Calculated properties

Within DFT (r2SCAN), palladium diffusing interstitially in argutite (germania) (path: the lowest for long-range travel along one line, charge 0) (remark: a rival form or path lies close; not checked against measurements) is found to have a lowest eigenvalue of the saddle-point elastic dipole tensor relative to the orientation-averaged ground state (positive for lattice expansion) of -7.3 eV, an intermediate principal value of the saddle-point elastic dipole tensor relative to the orientation-averaged ground state (positive = expansive) of 2.2 eV and a maximum eigenvalue of the elastic dipole difference P_saddle − ⟨Pgs⟩, with ⟨ ⟩ the average over orientations (positive = expansive) of 5.5 eV.
An O atom (bonded to 3 In; 2.76 Å from the defect) at interstitial H (charge -1; as H on metal; nearest metals Zn at 1.7 Å, In at 2.1 Å, In at 3.0 Å, Zn at 3.3 Å and In at 3.9 Å) in amorphous In-Zn oxide (In:Zn = 2:1) was studied in DFT (r2SCAN) (remark: such values missed their lab check; a learned potential made the glass; usually not the lowest form at this charge), where its ¹⁷O quadrupolar coupling constant C_Q equals 5.15 MHz and its electric field gradient asymmetry parameter equals 0.61.
An O atom (bonded to C; O-C 1.14 Å; one of 3 alike) of intact adsorbed Mo(CO)6 on adsorbate-free Pd(111) (adsorbed at a surface density of 0.95 × 10¹⁴ per cm²) was studied in PBEsol ΔSCF on r2SCAN+rVV10 geometries (remark: its lab check passed, but had no case like this; at best metastable, as a reacted form is lower; a charge-transfer final state, so the main line may lie higher), where its O 1s core-level binding energy (CLBE, Fermi-level reference, aligned to one measured peak) equals 532.39 eV.
A Cl atom (bonded to 3 Co of the surface; one of 2 alike) of reacted AlMeCl2 (split into CH3Al (on Co) and 2 × Cl (on Co)) on adsorbate-free Co(0001) (adsorbed at a surface density of 1.19 × 10¹⁴ per cm²) was studied in RPBE ΔSCF on r2SCAN+rVV10 geometries (remark: not checked against measurements; other products may be lower), where its core-level Cl 2p3/2 binding-energy shift (relative to Cl bonded to Al in gaseous AlMeCl2, after adding the adsorbate-free surface's work function) equals -2.28 eV.
Within r2SCAN+rVV10, the band of the antisymmetric Si-O stretch of O bonded to two Si (2 modes per cell) at the reacting site after the step O-H* + SiPh(OMe)3 → O-SiPh(OMe)2* + MeOH on α-cristobalite SiO2(101) with 4.9 single silanols per nm² (1.6 nm² cell) (remark: such values missed their lab check in r2SCAN+rVV10; the product may have lower forms) is found to have a harmonic vibrational frequency of the band's lowest mode of 1147 cm-1, a max. harmonic freq. in the band of 1162 cm-1, a harmonic frequency (E ⊥ surface) of 1161 cm-1 and a harmonic wavenumber for an electric field parallel to the surface of 1150 cm-1.
Within PBEsol on HSE06 geometries, gallium-site palladium in wurtzite gallium nitride (charge 0, spin 3/2, about C3v symmetry, nucleus: Ga with 4 N at 1.93 to 1.95 Å, 3.21 Å from the atom with the most spin, mean of 6 alike) (remark: the isotropic part lacks core polarization) is found to have an A_iso(⁶⁹Ga) of -3.76 MHz and a dipolar hyperfine coupling T(⁶⁹Ga) (A∥ = A_iso + 2T) of -0.97 MHz.
Aluminum-site yttrium neighboring aluminum-site lanthanum in α-aluminum oxide (R-3c) (charge +2, spin 1, about C1 symmetry, nucleus: O with 2 Al at 1.88 to 1.95 Å, 1 O at 2.14 Å, 1 La at 2.22 Å and 1 Y at 2.26 Å, 6.04 Å from the atom with the most spin) was studied in r2SCAN on HSE06 geometries, where its ¹⁷O CQ equals -5.69 MHz and its ∫(ρ↑ − ρ↓) dV over the atom's Voronoi cell equals 0.379 electrons.
Within HSE06+D3(BJ)//r2SCAN+rVV10, a single Al adatom on monolayer MoTe2 (unreacted with the surface) (remark: the same calculation in r2SCAN+rVV10 missed its lab check) is found to have an energy gain on adsorption of an isolated atom, E(slab) + E(free atom) − E(adatom/slab) of 1.83 eV.
Within RPBE on r2SCAN geometries, W interstitial in a-TiB2 (atom relaxed after insertion at the largest voids, unweighted mean over sites) (remark: the same calculation in r2SCAN missed its lab check; a learned potential made the glass; the glass settled further at some sites; an estimate, as the glass settled further at some sites; single hops understate the barrier to diffusion) is found to have a solution energy at the saddle point of the lowest-barrier hop, relative to bulk W of 2.18 eV.
The band of the rock of CH3 bonded to N (mixed with the antisymmetric deformation of CH3 bonded to N; the higher in wavenumber of 2 such; 4 modes per cell) at the reacting site after the step Ti(NMe2)4 → Ti(NMe2)3* + NMe2* on Ru(0001) surface with a (2×2) overlayer of O in hcp hollows at 0.25 ML coverage (simulation cell of 1.0 nm²) was studied in r2SCAN+rVV10 (remark: such values missed their lab check in r2SCAN+rVV10; the product may have lower forms), where its harmonic vibrational frequency of the band's lowest mode equals 1210 cm-1 and its max. harmonic freq. in the band equals 1262 cm-1.
An In atom (bonded to 5 O; 3.29 Å from the defect) at interstitial H (charge -1; as H on metal; nearest metals Ga at 1.7 Å, Ga at 1.8 Å, Ga at 2.7 Å, Ga at 3.2 Å and Ga at 3.2 Å) in amorphous In-Ga-O with In:Ga = 1:5 was studied in DFT (r2SCAN) (remark: such values missed their lab check, which had only other elements; a learned potential made the glass; usually not the lowest form at this charge), where its quadrupole coupling constant C_Q of ¹¹⁵In equals -174 MHz and its electric field gradient asymmetry parameter equals 0.67.
Indium-site rhenium in hexagonal indium nitride was studied in hybrid DFT (HSE06), where its shortest Re–N bond length, q = +4 equals 1.81 angstrom and its Re dopant offset from the lattice site at q = +4 equals 0.01 angstrom.
antipolar orthorhombic Pbca Hf0.5Zr0.5O2 with cation fractions of 6.25% lanthanum and 3.12% tungsten (zero external stress, random alloy modelled by one Zr15Hf14La2WO64 SQS) was studied in DFT (r2SCAN) (remark: not checked against measurements), where its calculated band gap (counting any defect levels) equals 2.9 eV.
Within harmonic transition-state theory on r2SCAN+rVV10//rev-vdW-DF2, O3* → O2* + O* on acac-precovered Ir(111) (1.9 acac/nm²) (1.61 nm² cell, acac: acetylacetonate) (remark: the same calculation in rev-vdW-DF2 missed its lab check on clean surfaces' barriers; an adsorbed state may be short-lived; no saddle was found on the path) is found to have a log10 of the backward rate constant in site⁻¹ s⁻¹ at 300 °C and unit coverages of -7.2.
Hf on Ga's site next to Mg on Ga's site in beta-Ga2O3 (C2/m) (charge +1, spin 1/2, on the Ga site with 6 O at a mean 2.00 Å and the Ga site with 6 O at a mean 2.00 Å, about C1 symmetry, nucleus: O with 3 Ga at 1.84 to 1.96 Å, 3.03 Å from the atom with the most spin) was studied in hybrid DFT (HSE06), where its atomic p spin population ρp (PAW sphere) equals 0.020 electrons.
a Ga dangling bond (backed by two As and one O) with Si in place of the Ga near the interface of Al2O3 on Ga-terminated GaAs(001) (0.7 Å into GaAs from interface 1 (cation-terminated top (001) face of GaAs, in contact with Al2O3)) was studied in HISS (remark: one site in one model; shallow levels aren't counted; the defect moves or rebonds away from this site), where its most stable defect charge state with the Fermi energy at the valence-band maximum of GaAs equals 2 e and its stable charge state for the Fermi level at the GaAs conduction band minimum equals 0.00 e.
Within HSE06 on r2SCAN geometries, a Zn atom (neighbours O at 1.96, 2.00, 2.18 and 2.29 Å; H at 1.57 Å; nearest metal Ga at 2.94 Å; 1.57 Å from the defect) at interstitial H (charge -1; as H on metal; nearest metals Zn at 1.6 Å, In at 2.0 Å, In at 2.7 Å, Ga at 3.1 Å and In at 3.4 Å) in amorphous multicomponent oxide with In, Ga and Zn cations in a mole ratio of 3:1:1 (remark: such values missed their lab check; a learned potential made the glass; usually not the lowest form at this charge; the sign means little, as η is near 1) is found to have a C_Q(⁶⁷Zn) of -22.1 MHz and an electric field gradient asymmetry parameter of 0.92.
Magnesium-site titanium neighboring magnesium-site lithium in rock-salt magnesium oxide (most stable configuration of each charge state) was studied in DD-r2SCAN (remark: not checked against measurements), where its V_rel (q = 0) equals 1.0 Å³.
Interstitial O in ZrN (Fm-3m) (most stable site, O next to 4 Zr and 4 N) was studied in DFT (r2SCAN), where its nearest O–Zr separation equals 2.03 angstrom, its nearest O–N separation equals 2.28 angstrom and its distance from O to the nearest ideal N lattice site equals 1.99 angstrom.
the reaction NiCp(NO)* → Ni(cyclo[CCHCHCHCH])(NO)* + H* on Al-terminated NiAl(100) was studied in optB88-vdW//rev-vdW-DF2 (remark: the same calculation in rev-vdW-DF2 missed its lab check; an adsorbate's ring lies on the surface, and has nearly left its metal; it probably has a faster way to split), where its barrier height from the adsorbed reactant to the transition state equals 1.20 eV.
Within HSE06-D3(BJ)//r2SCAN+rVV10, the etch step (*Ge)GeF3 → *GeF + GeF2(g) (GeF2 leaving; once the site has reacted with 2 HF) on Ge(111) with a monolayer of H (one on each outermost Ge atom) (in-plane cell area of 1.25 nm²) (remark: r2SCAN+rVV10 missed its lab check on desorption; may include the relief of strain in an etched pit) is found to have an energy change on reaction to the separated products of 1.08 eV.
the ZrN/Zn0.67Mg0.33O/ZrN stack in short circuit ((0001)-oriented wurtzite film, Zr-terminated (111) electrodes) (8 cation planes, ordered alloy with zigzag minority-cation chains, rock-salt ZrN in-plane strained to the film, monodomain, layers counted from the interface that P points away from) was studied in r2SCAN+rVV10 (remark: not checked against measurements; an interface reacted), where its average cation Bader charge in cation layer 1 equals 0.59 e, its average cation Bader charge in cation layer 2 equals 1.39 e, its average cation Bader charge in cation layer 3 equals 1.41 e, its average cation Bader charge in cation layer 4 equals 1.41 e, its average cation Bader charge in cation layer 5 equals 1.40 e and its average cation Bader charge in cation layer 6 equals 1.40 e.
gaseous CuCl(NCMe) (name: (acetonitrile)chlorocopper) was studied in binary-encounter-Bethe (BEB) theory on G0W0 levels//ωB97X-D3(BJ) (remark: not checked against measurements), where its peak electron-impact total ionization cross section (TICS) equals 13.3 Å² and its electron energy at the ionization cross section maximum equals 94 eV.
Within DFT (r2SCAN), B trapped at a vacancy of Al in Al3Ru2 (I4/mmm) (most stable Al vacancy site, B with 4 Ru and 1 Al neighbors) is found to have a ħω_min of the three B normal modes (frozen host) of 56 meV, a B LVM energy (middle of 3 modes, fixed host) of 64 meV and a highest of the three localised-mode energies of boron (frozen host) of 64 meV.
Within r2SCAN on HSE06 geometries, indium-site cadmium neighboring phosphorus-site carbon in ZB indium phosphide (charge -1, spin 1/2, about C3v symmetry, nucleus: Cd with 3 P at 2.56 Å and 1 C at 2.67 Å, part of the defect, 2.67 Å from the atom with the most spin) (remark: the isotropic part lacks core polarization) is found to have a ¹¹¹Cd isotropic hyperfine coupling constant of 174 MHz and a ¹¹¹Cd dipolar hyperfine constant A_dip (A∥ = A_iso + 2A_dip) of -34.1 MHz.
An O atom (bonded to 3 Ga at 1.83 to 1.87 Å) in amorphous Ga-Zn oxide (Ga:Zn = 2:1) (defect-free, quenched sample 5) was studied in DFT (r2SCAN) (remark: such values missed their lab check; a learned potential made the glass), where its ¹⁷O quadrupolar coupling constant C_Q equals 4.40 MHz and its electric field gradient asymmetry parameter equals 0.52.
Within PBEsol on r2SCAN geometries, an extra P atom in amorphous Ti42Si8N50 (relaxed from the largest voids, mean over sites) (remark: the same calculation in r2SCAN missed its lab check; a learned potential made the glass; other atoms move most in some hops; the glass settled further at some sites; single hops understate the barrier to diffusion) is found to have a lowest hopping barrier (single jump) of 1.31 eV and a solution energy at the saddle point of the lowest-barrier hop, relative to bulk P of 0.99 eV.
The band of the O-H stretch of hydrogen-bonded OH bonded to two Hf (2 modes per cell) at the reacting site before the step O-H* + SiH3(NSi2H6) → O-SiH3* + disilazane on hydroxylated (-111)-oriented monoclinic HfO2 surface with 2.3 × 10¹⁴ terminal and 2.3 × 10¹⁴ bridging OH per cm² (simulation cell of 1.3 nm²) was studied in r2SCAN+rVV10 (remark: not checked against measurements), where its IR intensity per cell with the field normal to the surface equals 75 km/mol.
gaseous P(vinyl)2 (name: divinylphosphorus) was studied in G0W0@ωB97X-D3(BJ)//ωB97X-D3(BJ) (remark: not checked against measurements), where its ionisation energy of occupied level 13, counted from the highest, degenerate levels grouped equals 17.8 eV, its ionisation energy of occupied level 14, counted from the highest, degenerate levels grouped equals 19.0 eV, its ionisation energy of occupied level 15, counted from the highest, degenerate levels grouped equals 20.8 eV, its ionisation energy of occupied level 16, counted from the highest, degenerate levels grouped equals 24.3 eV and its ionisation energy of occupied level 17, counted from the highest, degenerate levels grouped equals 24.9 eV.
the gas-phase addition pathway from MoOCl3 + SiH2Cl2 to Mo(SiH2ClO)Cl4 was studied in transition-state theory with Eckart tunneling on ωB97M-V//ωB97X-D3(BJ) (remark: not checked against measurements; may be far slower at low pressure), where its high-pressure-limit log₁₀(reaction efficiency per collision) at 100 °C equals -14.9, its high-pressure-limit log₁₀(reaction efficiency per collision) at 200 °C equals -13.1, its high-pressure-limit log₁₀(reaction efficiency per collision) at 300 °C equals -11.9 and its high-pressure-limit log₁₀(reaction efficiency per collision) at 400 °C equals -11.1.
the second transition state in the aqueous cleavage of the Si-C bond of Si(OH)3-C6H5 (a cluster model of a low-k film, as made or after a plasma) by HF (3 further explicit waters, etchant at 1 mol/L, direct path with no adduct; at this point: Si-F forms and Si-C breaks) was studied in ωB97M-V/SMD//B3LYP-D4, where its Wiberg bond index of the Si–C bond to the leaving group equals 0.29, its IAO charge on the central Si atom equals 1.91 e, its IAO-derived partial atomic charge on the C being displaced equals -0.38 e and its Wiberg bond index of the forming Si–F bond equals 0.12.
Within r2SCAN with HSE06 band edges, lanthanum-site platinum in rhombohedral perovskite LAO (remark: spin-orbit coupling matters here, and is left out; less sure for a partly filled d or f shell; r2SCAN misplaces the host's 4f levels; the host's gap may be too narrow) is found to have a (−1/−2) defect level above the top of the valence band of 3.27 eV, a (−1/−2) defect level below the bottom of the conduction band of 2.04 eV, a (−2/−3) defect level above the top of the valence band of 4.12 eV and a (−2/−3) defect level below the bottom of the conduction band of 1.20 eV.